Calculated properties

When BaCa2LaNi in P4/mmm is calculated with r2SCAN, the bulk modulus is 25 GPa. When Ba3Pt2 in R-3m is calculated with r2SCAN+rVV10, the bulk modulus is 20 GPa. We ran r2SCAN+rVV10 on orthorhombic Ba2CaSb2 in #72 and found that its bulk modulus is 30 GPa. We ran r2SCAN on monoclinic GaPd2Sc2 in #15 and found that its bulk modulus is 114 GPa.